Computed values

crystal & case & method & remark & H-Si distance at the transition state (a bond that the reaction forms) [Å] & Sb-H distance at the transition state (a bond that the reaction breaks) [Å] & lower bound on the transition state's imaginary frequency [cm-1] \\
\hline
otherwise bare Si$_{0.5}$Ge$_{0.5}$(001)-2×1 surface, biaxially strained by −2.0% to match the in-plane lattice of Si & reaction SbH* → Sb* + H* (decomposition of an adsorbed fragment; the group's H moves to a surface Si atom that is two bonds from its site) bridging the two atoms of one dimer (Si and Si), 2.36 nm² cell & r2SCAN+rVV10 & one random arrangement of the alloy & 1.70 & 2.20 & 490 \\